Simulation summary

According to DFT-r2SCAN, a (103)-oriented surface of BaMg2Pt2 in I4/mmm, #139 (Mg termination above Pt) has a scalar surface stress ½ Tr f (positive if tensile) of 0.7 N/m.
At the DFT-r2SCAN level, a (20-1)-oriented surface of La2AgP2O in C2/m, #12 (La termination above P) shows a scalar surface stress ½ Tr f (positive if tensile) of 1.8 N/m.
At the r2SCAN+U level, a (010)-oriented surface of MnTaO4 in P2/c, #13 (2 O termination above Mn) shows a scalar surface stress ½ Tr f (positive if tensile) of 0.3 N/m.
At the DFT-r2SCAN level, the (107) surface of Ca2Cu6P5 in I4/mmm (ending in Cu over CuP) shows a scalar surface stress ½ Tr f (positive if tensile) of 1.3 N/m.
According to DFT-r2SCAN, a (116)-oriented surface of CuIn2PS2 in I-4m2, #119 (InS termination above CuP) has a scalar surface stress ½ Tr f (positive if tensile) of 0.2 N/m.
According to DFT-r2SCAN, a (100)-oriented surface of W3Fe3N in Fd-3m, #227 (half a layer of Fe2N2 termination above 2 Fe) has a scalar surface stress ½ Tr f (positive if tensile) of 2.7 N/m.
At the DFT-r2SCAN level, a (100)-oriented surface of VMo2S4 in C2/m, #12 (half a layer of V termination above S) shows a scalar surface stress ½ Tr f (positive if tensile) of -0.3 N/m.
At the DFT-r2SCAN level, the (111) surface of TiNiIrPt in Pmmm (ending in TiNiIrPt over TiNiIrPt) shows a scalar surface stress ½ Tr f (positive if tensile) of 2.6 N/m.